formula; theory; remark; result
Gd on a GaN (000-1) substrate; r2SCAN with HSE06 band edges; "this method failed its lab check; 4f levels left out"; "barrier height ΦBn 0.75 eV; barrier height ΦBp 2.40 eV"
F-43m CdS(110) on C2/m AlWO4(20-1); r2SCAN+rVV10; -; "ideal work of separation 0.35 J m-2; shortest film–substrate distance 2.37 Å; interface dipole potential 0.31 eV"